Computed values

With RPA@r²SCAN, we obtain for ScVIr6 (space group P4/mmm) a mixing enthalpy with respect to Pm$\bar{3}$m VIr$_{3}$ and Pm$\bar{3}$m ScIr$_{3}$ of -17.98 meV/atom.